1. CeGa (#63), ε_biax = -2% in the (001) plane: rMS-RPBEl density of states within about 0.2 eV of the Fermi level 1.967 states/eV per atom, mean Fermi velocity 1.002 10⁵ m/s, spin polarisation near the Fermi level 76.10 %, largest spin moment on one atom 0.785 μB
2. Sb3Cl14Br (#87): HSE06 density 2.687 g/cm³, mean distance to the nearest neighbour 2.376 Å, lattice constant a 9.458 Å, lattice constant c 13.01 Å, mean distance from the Sb site to its first shell of neighbours 2.312 Å